* Sr₂Ag₄SbAs₃ (C222), P substituting for As (8-fold site), substituted fraction x = 1/9: PET-MAD-S 1.6 (machine-learned potential) substitutional energy 0.34 eV
* SrSiO₃ (strontium metasilicate) (Pm3̄m), Gd substituting for Sr, substituted fraction x = 1/8: HSE06 hybrid DFT calculated widest band gap in the vicinity of the Fermi level 4.281 eV, calculated energy of the lowest unoccupied state relative to the highest occupied state 0.000 eV
* CuF₃ (copper(III) fluoride), atomically thin sheet: r2SCAN+D4 ionisation energy 10.17 eV
* intermetallic ScHfRhZn(1 1 0) surface (P4mm), slab thickness = 9.1 Å: r2SCAN meta-GGA vacuum work function 3.94 eV
* scheelite calcium tungsten oxide, Se substituting for W, Se doping level: 10%: DFT (PBEsol) calculated widest band gap in the vicinity of the Fermi level 4.128 eV, calculated energy of the lowest unoccupied state relative to the highest occupied state 4.128 eV
* BaMnPF (P4/nmm), neutral Mn vacancy, 32-atom host supercell: r2SCAN meta-GGA DOS within ~0.4 eV of EF 0.229 states/eV per atom, total magnetization of the cell 33 Bohr magnetons, maximum local spin moment 4.300 Bohr magnetons
* Ba₃NiSb₂O₉ (P3̄m1), neutral Ni on the Sb site, 30-atom host supercell: r2SCAN+rVV10 total magnetization of the cell 4.997 Bohr magnetons, maximum local spin moment 1.808 Bohr magnetons
* In2GaPSb2 (P3m1), neutral P-on-In antisite (next to 3 P and 1 Sb), 24-atom cell, from the pure elements: HSE06 hybrid DFT (remark: doubtful: it includes the strain energy of another functional's geometry) ΔEf 2.69 eV
* Cd5S2Se3 (I-4m2), (100) surface, 6.3 Å film: r2SCAN+D3(BJ) calculated minimum direct energy gap 1.903 eV
* silver copper fluoride Ag₂Cu₃F₈ (C2/m), (1 1 0) surface, slab thickness = 5.1 Å: HSE12s maximum local spin moment 0.871 Bohr magnetons
* intermetallic Ti₂Pd (Fmmm): optB88-vdW DOS within ~0.4 eV of EF 0.790 states/eV per atom
* intermetallic CaCuAl(1 0 0) surface (I4/mmm), slab thickness = 4.3 Å: HSE06 hybrid DFT (remark: doubtful) calculated electronic band gap 0.25 eV